Calculated properties

With r²SCAN+rVV10, we obtain for initially bare anatase TiO2(101), after replacing 0.9 O per nm² by S (surface unit cell of 1.16 nm²) (remark: from a provisional projection) a mean S-Ti ICOHP (added S bonded to 2 Ti) of -4.27 eV and a mean S-Ti bond order ICOBI (added S bonded to 2 Ti) of 1.03.